With PBE+U, we obtain for tetragonal K₂MgCoF₆ in P4/mmm a cell parameter a of 4.052 angstrom and a c-axis lattice parameter of 8.271 angstrom.
Calculations on D023 zirconium trialuminide (pressurized to 8 GPa) with r²SCAN yield a density of states within about 0.2 eV of the Fermi energy of 0.242 states/eV per atom and a melting point of 2272 K. In the lab, ZrAl3 (I4/mmm) at ambient pressure shows a melting point of 1580 °C.
With PBEsol, we obtain for HfNb2TiO8 in Cmm2 (-1.5% uniaxial strain along [001]) (remark: doubtful) a density of states within about 0.4 eV of the Fermi energy of 0.490 states/eV per atom and a near-E_F spin polarization of 21.21 %.
With PBE, we obtain for hexagonal KGeBiBr₂ in P6̄m2 (pressurized to 1.5 GPa) a density of states within about 0.2 eV of the Fermi energy of 1.052 states/eV per atom.